Simulation summary

| Compound | Case | Functional | Remark | Isotropic part of the ⁷⁵As hyperfine interaction [MHz] | ⁷⁵As anisotropic HFCC (A∥ − A$_{iso}$)/2 [MHz] |
|---|---|---|---|---|---|
| zinc-blende gallium(III) arsenide | Ti at an interstitial site, charge +1, spin 3/2, about Td symmetry, nucleus: As with 4 Ga at 2.45 to 2.46 Å, 6.34 Å from the atom with the most spin, mean of 24 alike | DFT-HSE06 | the isotropic part lacks core polarization; in a test radical the isotropic part was over 25% off the all-electron value | 2.41 | 0.23 |